Calculated properties

Compound	Space group	System	Theory	Remark	Result
gold	Fm-3m, #225	stretched along [111], otherwise unconstrained	GGA-PBEsol	the same calculation in r2SCAN missed its lab check; in r2SCAN an instability sets in before the peak	ideal tensile strength (first peak of the true stress) 10.9 GPa
silicon nitride	P63/m, #176	structure type β-Si3N4, tensile axis ∥ [0001], other σ_ij = 0	RPBE	the same calculation in r2SCAN missed its lab check	ideal tensile strength (first peak of the true stress) 50.7 GPa
gallium(III) nitride	P63mc, #186	hexagonal wurtzite, tensile loading parallel to [10-11], cell otherwise free to deform	GGA-PBEsol	the same calculation in r2SCAN missed its lab check	ideal tensile strength (first peak of the true stress) 35.3 GPa
AlN	P63mc	ordered alloy with Ga on 1 of 4 Al sites, wurtzite structure, neutral Al3GaN4 cell of symmetry P3m1, Ga fills whole (0001) planes, in tension along [0001], other stresses relaxed	GGA-PBEsol	not checked against measurements; earlier instabilities weren't tested	ideal tensile strength (first peak of the true stress) 38.9 GPa; engineering tensile strain at the peak stress 15 %; change in the ideal tensile strength from the pure host's -5.2 %
indium(III) phosphide	F-43m, #216	stretched along [210], otherwise unconstrained	r²SCAN	this method missed its lab check	ideal tensile strength (first peak of the true stress) 12.5 GPa; ratio of the ideal strength to the Young's modulus 0.162
WSi2	I4/mmm	C11b structure, in tension along [001], other stresses relaxed	RPBE	the same calculation in r2SCAN missed its lab check; in r2SCAN an instability sets in before the peak	ideal tensile strength (first peak of the true stress) 34.1 GPa
cerium dioxide	Fm-3m, #225	C1 (fluorite) structure, fully relaxed tensile deformation in the [110] direction	GGA-PBEsol	the same calculation in r2SCAN missed its lab check; in r2SCAN an instability sets in before the peak	ideal tensile strength (first peak of the true stress) 19.4 GPa
silicon carbide	P63mc, #186	4H polytype, [2-1-10] uniaxial tension, all other stress components zero	HSE06 on r2SCAN geometries	the same calculation in r2SCAN missed its lab check	ideal tensile strength (estimated at r2SCAN's peak strain) 62.1 GPa
perfect crystal of CsCl-type IrAl	-	pulled normal to (111) at 0 K with the lateral lattice held and no shear, in its smallest cell, which allows no slip	GGA-PBEsol	not checked against measurements	ideal tensile strength (the highest normal stress) 35.7 GPa
silicon dioxide	P3121, #152	low-quartz structure, tension ∥ [10-11], all other σ_ij = 0	HSE06 on r2SCAN geometries	the same calculation in r2SCAN missed its lab check; the indices depend on the axes' setting, which may be turned 180° about c from the usual one	ideal tensile strength (estimated at r2SCAN's peak strain) 51.4 GPa
MgO	Fm-3m	in tension along [100], other stresses relaxed	GGA-PBEsol	the same calculation in r2SCAN missed its lab check; in r2SCAN an instability sets in before the peak	ideal tensile strength (first peak of the true stress) 16.0 GPa
germanium	Fd-3m, #227	periodically ordered alloy containing 1 Sn_Ge per 2 Ge lattice sites, cell formula GeSn, SG F-43m, charge 0, tensile axis [111], other σ_ij = 0	r²SCAN	not checked against measurements; earlier instabilities weren't tested	ideal tensile strength (first peak of the true stress) 10.9 GPa; engineering tensile strain at the peak stress 17.5 %; change in the ideal tensile strength from the pure host's -25.2 %
B interstitial at the Σ3 [1-10](111) symmetrical tilt boundary of bcc Mo	-	coverage of 1 B per 0.17 nm² of grain boundary, strained in tension perpendicular to the boundary at 0 K without Poisson contraction, 30-site bicrystal supercell with a smallest lateral dimension of 4.5 Å and boundaries separated by 14 Å	r²SCAN	not checked against measurements; usually a few % past an instability	ideal tensile strength (the highest normal stress) 34.9 GPa
molybdenum disilicide	I4/mmm, #139	C11b phase, tensile loading in the [001] direction with the other stresses relaxed, hydrostatic pressure fixed at 8 GPa, stress and strain measured from the hydrostatically loaded state	RPBE	not checked against measurements; in r2SCAN an instability sets in before the peak	ideal tensile strength (first peak of the true stress) 40.0 GPa; engineering tensile strain at the peak stress 20 %
germanium monotelluride	R3m, #160	polar rhombohedral structure, in tension along [10-10], other stresses relaxed	GGA-PBEsol	the same calculation in r2SCAN missed its lab check; the functionals may not fail in the same way	ideal tensile strength (first peak of the true stress) 0.68 GPa
titanium mononitride	Fm-3m, #225	stretched along [111] with all other stress components relaxed to a constant 8 GPa hydrostatic pressure, stress and strain in excess of their hydrostatic values	r²SCAN	not checked against measurements; in r2SCAN an instability sets in before the peak	ideal tensile strength (first peak of the true stress) 123.1 GPa; engineering tensile strain at the peak stress 42.5 %